Simulation summary

Crystal	Symmetry	Case	Method	Remark	Result
copper(I) phosphate	No. 215	-	GGA-PBEsol	-	mean density of states in a window of roughly ±0.2 eV centred on E_F 0.256 states/eV per atom
AlBNP	Pmm2	-2% biaxial strain in the (010) plane	r2SCAN-L	doubtful	elastic strain energy 6.929 meV per atom
Al4NAs2Sb	No. 82	on the lattice of Ga4NAs2Sb	TASK	-	calculated min. direct gap 1.089 eV
Ga2TeS	No. 160	-	PET-OMat-S+D3(BJ) (machine-learned potential)	-	elastic stiffness c44 7.35 GPa; Poisson's ratio (Voigt–Reuss–Hill average) 0.263
Ga2SeTe2	No. 44	+2% biaxial strain in the (001) plane	GGA-PBEsol	-	volume 29.5 Å^3/atom
In2Ga2PSb3	No. 156	on the lattice of In2Ga2AsSb3	MS-B86bl	-	calculated band gap 0.00 eV
Cd3HgSb4As4	No. 160	+4.5% biaxial strain in the (0001) plane, other dimensions held	r2SCAN-L	-	mean density of states in a window of roughly ±0.4 eV centred on E_F 0.290 states/eV per atom; mean in-plane stress σ_∥ (positive = tensile) 2.465 GPa
PdZn3	No. 194	-	HSE12s	-	calculated band gap 0.00 eV
Sc3YAl2N6	P-3m1	-	r2SCAN meta-GGA	-	theoretical density 4.610 g/cm^3; avg. NN distance r_NN 2.191 Å; lattice parameter a 3.137 Å; lattice parameter c 15.29 Å; average distance from the Y site to its 6 nearest neighbors 2.341 Å
Zr2VAl3	No. 166	+2.4% uniaxial strain along [0001], other dimensions held	HSE06 hybrid DFT	-	calculated band gap 0.00 eV
NaBHfO4	No. 82	on the lattice of NaBTiO4	HSE06 hybrid DFT	without LO-TO splitting	maximum zone-center phonon frequency (no LO-TO splitting) 965 cm-1
Ga2SnTe	I-42d	-	PET-OMat-S (machine-learned potential)	-	ΔH_f -0.16 eV per atom
BaSrCuO2Se	No. 139	+1.5% biaxial strain in the (001) plane, other dimensions held	r2SCAN meta-GGA	-	mean density of states in a window of roughly ±0.4 eV centred on E_F 0.353 states/eV per atom; elastic strain energy 5.816 meV per atom; mean in-plane stress σ_∥ (positive = tensile) 3.027 GPa
SnSiC	P-3m1	-	SevenNet-0 (machine-learned potential)	without LO-TO splitting	maximum zone-center phonon frequency (no LO-TO splitting) 1214 cm-1
Sn3Ge2CPb2	R3m	-	DFT-LDA	-	mean density of states in a window of roughly ±0.4 eV centred on E_F 0.203 states/eV per atom; ω_max(Γ) of the simulation cell 601.3 cm-1
AlVO4	F-43m	-	PET-OMat-S (machine-learned potential)	without LO-TO splitting	maximum zone-center phonon frequency (no LO-TO splitting) 1010 cm-1